At the rVV10 level, Td-tungsten diselenide shows a lowest optical phonon at the zone centre (negative if imaginary) of 13.05 cm⁻¹.
At the BLYP level, TaAl2 intermetallic [Cmmm] shows a lowest optical phonon at the zone centre (negative if imaginary) of 102.9 cm⁻¹.